Simulation summary

monoclinic Sr2BaTeSe2 in No. 9
functional: vdW-DF-cx
remark: doubtful
conduction-band effective mass: 0.35 m_0

trigonal Ba3STe2 in No. 164
functional: DFT (r2SCAN)
conduction-band effective mass: 0.41 m_0